{"compound": "reaction of the F⁻ anion with the silicon nitride model compound Si(NHSiH₃)₂(NH₂)-NH₂ to break the Si–N bond under aqueous conditions", "system": "associative attack at 1 molar etchant, with 3 more water molecules included explicitly", "method": "ωB97M-V/C-PCM//B3LYP-D4", "remark": "this method missed its lab check; ωB97M-V's Si-N barriers are far below those from measured etch rates", "largest free energy barrier at 25 °C measured from the reactants or any preceding minimum [kJ/mol]": 58.4, "log₁₀(k_TST/s⁻¹) per bond (25 °C, [etchant] = 1 M)": 2.6}
{"compound": "S on W's site in free-standing monolayer WS2 (2H) under 2% biaxial compression", "method": "r2SCAN+rVV10 + spin-orbit coupling", "remark": "such values missed their lab check", "trap level Et − Ev (+/0) [eV]": -0.12, "trap depth Ec − Et (+/0) [eV]": 1.88, "vacuum-referenced (+1/0) charge transition level [eV]": -5.78, "trap level Et − Ev (0/-) [eV]": 1.18, "trap depth Ec − Et (0/-) [eV]": 0.58, "vacuum-referenced (0/-1) charge transition level [eV]": -4.47}
{"compound": "free-standing monolayer h-BN with a four-atom hole (one N and its three neighbours) whose 6 rim atoms each carry one H, plus one adsorbed V atom", "method": "r2SCAN+rVV10", "remark": "not checked against measurements", "activation energy for penetration of the sheet from the site where it lands [eV]": 0.92}
{"compound": "gas-phase reaction AlH2F → AlH2 + F", "method": "a collision-limit estimate on PBE0-D3(BJ)", "remark": "not checked against measurements", "upper limit of log10 k∞ (k∞ in s⁻¹) at 200 °C": -53.1, "upper limit of log10 k∞ (k∞ in s⁻¹) at 300 °C": -40.9, "upper limit of log10 k∞ (k∞ in s⁻¹) at 400 °C": -32.3}